Simulation summary

When a neutral vacant carbon site in triclinic Ge₅C (P1̄, No. 2) (periodic cell with 24 atoms) is calculated with PBE, the mean outward relaxation of the nearest neighbours around the defect is -0.168 Å and the largest host-atom relaxation distance is 0.711 Å.

We ran r2SCAN on neutral palladium on the hafnium site in tetragonal intermetallic Hf₂Pd (I4/mmm, No. 139) (periodic cell with 27 atoms) and found that its mean outward relaxation of the nearest neighbours around the defect is 0.019 Å and its largest host-atom relaxation distance is 0.115 Å.

When neutral selenium on the germanium site in rhombohedral GeSe (periodic cell with 32 atoms) is calculated with PBE, the mean outward relaxation of the nearest neighbours around the defect is 0.238 Å and the largest host-atom relaxation distance is 0.239 Å.

We ran PBEsol on a neutral vacant lead site in α-PbO₂ (Pbcn, No. 60) (periodic cell with 24 atoms) and found that its mean outward relaxation of the nearest neighbours around the defect is 0.089 Å and its largest host-atom relaxation distance is 0.407 Å.

When a neutral Ag-on-Cu antisite in AgCuIn4 (I422) (24-atom cell) is calculated with r2SCAN, the mean outward relaxation of the nearest neighbours around the defect is 0.067 Å and the largest host-atom relaxation distance is 0.081 Å.

We ran PBEsol on a neutral vacant sulfur site (site 2 of 5) in monoclinic Cd₂Zn₃S₅ (cadmium zinc sulfide) (Cm, No. 8) (periodic cell with 30 atoms) and found that its mean outward relaxation of the nearest neighbours around the defect is -0.067 Å and its largest host-atom relaxation distance is 0.788 Å.

When a neutral vacant gallium site (site 4 of 4) in orthorhombic Ga₆SbBi₅ (Pmm2, No. 25) (periodic cell with 24 atoms) is calculated with r2SCAN, the mean outward relaxation of the nearest neighbours around the defect is -0.342 Å and the largest host-atom relaxation distance is 0.388 Å.

When a neutral W vacancy in WS2 (P63/mmc) (24-atom cell) is calculated with PBE+D3(BJ), the mean outward relaxation of the nearest neighbours around the defect is 0.000 Å and the largest host-atom relaxation distance is 0.078 Å.

We ran PBE on a neutral Hf vacancy (site 1 of 3) in Hf3Zr3CN5 (Cm) (36-atom cell) and found that its mean outward relaxation of the nearest neighbours around the defect is 0.121 Å and its largest host-atom relaxation distance is 0.143 Å.

When a neutral vacant gold site (site 3 of 3) in rhombohedral intermetallic Y₃Au₄ (R3̄, No. 148) (periodic cell with 28 atoms) is calculated with r2SCAN, the mean outward relaxation of the nearest neighbours around the defect is -0.024 Å and the largest host-atom relaxation distance is 0.305 Å.

We ran r2SCAN on a neutral Ag vacancy in NaAg2 (Fd-3m) (24-atom cell) and found that its mean outward relaxation of the nearest neighbours around the defect is -0.009 Å and its largest host-atom relaxation distance is 0.022 Å.

We ran LDA on a neutral Ga vacancy (site 2 of 4) in InGa2As3 (P1) (24-atom cell) and found that its mean outward relaxation of the nearest neighbours around the defect is -0.269 Å and its largest host-atom relaxation distance is 0.373 Å.

When neutral niobium on the tungsten site in tetragonal intermetallic TiNbW₂Al₁₂ (I4/mmm, No. 139) (periodic cell with 32 atoms) is calculated with PBEsol, the mean outward relaxation of the nearest neighbours around the defect is 0.013 Å and the largest host-atom relaxation distance is 0.014 Å.

When a neutral vacant niobium site in perovskite-type RbNbO₃ (Amm2, No. 38) (periodic cell with 30 atoms) is calculated with r2SCAN, the mean outward relaxation of the nearest neighbours around the defect is -0.227 Å and the largest host-atom relaxation distance is 1.693 Å.

We ran PBE on a neutral vacant titanium site in rhombohedral ZrTiC₂ (zirconium titanium carbide) (R3̄m, No. 166) (periodic cell with 28 atoms) and found that its mean outward relaxation of the nearest neighbours around the defect is 0.115 Å and its largest host-atom relaxation distance is 0.122 Å.

We ran PBE+D3(BJ) on neutral sulfur on the molybdenum site in trigonal WMoS₄ (tungsten molybdenum sulfide) (P3̄m1, No. 164) (periodic cell with 48 atoms) and found that its mean outward relaxation of the nearest neighbours around the defect is 0.018 Å and its largest host-atom relaxation distance is 0.053 Å.

We ran PBEsol on a neutral vacant zinc site in rhombohedral ScZnAlO₄ (scandium zinc aluminum oxide) (R3m, No. 160) (periodic cell with 28 atoms) and found that its mean outward relaxation of the nearest neighbours around the defect is 0.150 Å and its largest host-atom relaxation distance is 0.158 Å.

When a neutral F vacancy (site 2 of 3) in Na5LiF6 (P-3m1) (36-atom cell) is calculated with PBE, the mean outward relaxation of the nearest neighbours around the defect is 0.064 Å and the largest host-atom relaxation distance is 0.066 Å.

When a neutral vacant molybdenum site in molybdenite (MoS₂) (P6₃/mmc, No. 194) (24-atom simulation cell, +1% equibiaxial strain parallel to (0001)) is calculated with PBE+D3(BJ), the mean outward relaxation of the nearest neighbours around the defect is -0.002 Å and the largest host-atom relaxation distance is 0.037 Å.

When a neutral vacant nitrogen site (next to 3 Hf and 3 Nb) in rhombohedral Hf₂Zr₂NbN₅ (hafnium zirconium niobium nitride) (R3m, No. 160) (periodic cell with 40 atoms) is calculated with PBE, the mean outward relaxation of the nearest neighbours around the defect is 0.003 Å and the largest host-atom relaxation distance is 0.039 Å.

We ran LDA on neutral silicon on the germanium site (site 7 of 7) in trigonal Sn₄Ge₇Si (P3m1, No. 156) (periodic cell with 36 atoms) and found that its mean outward relaxation of the nearest neighbours around the defect is -0.033 Å and its largest host-atom relaxation distance is 0.033 Å.

We ran PBEsol on a neutral Ni-on-Cu antisite in Ni2CuAl3 (Cmmm) (24-atom cell) and found that its mean outward relaxation of the nearest neighbours around the defect is -0.014 Å and its largest host-atom relaxation distance is 0.040 Å.

When a neutral vacant iridium site in tetragonal intermetallic IrCoAl₄ (P4/mmm, No. 123) (periodic cell with 24 atoms) is calculated with PBEsol, the mean outward relaxation of the nearest neighbours around the defect is -0.042 Å and the largest host-atom relaxation distance is 0.073 Å.

When a neutral vacant cesium site (next to 4 Br, 6 Cs and 4 I) in orthorhombic Cs₃BrI₂ (Cmmm, No. 65) (periodic cell with 24 atoms) is calculated with PBEsol, the mean outward relaxation of the nearest neighbours around the defect is 0.001 Å and the largest host-atom relaxation distance is 0.295 Å.